Calculations on (0001)-oriented wurtzite AlN between shorted (111)-oriented platinum electrodes (8 cation planes thick, fcc Pt strained to fit the film, abrupt single-domain model, with 1 N removed and 1 O added for each outermost cation at its top interface, polarized toward the top interface) with PBEsol on r2SCAN+rVV10 geometries (remark: not checked against measurements; an electrode reconstructed; an electrode reconstructed in the reference capacitor; includes any change in the interface's reconstruction) yield an energy change from the stoichiometric interface (relative to N2 and O2 at 0 K, uncorrected) of -2.44 eV per N replaced.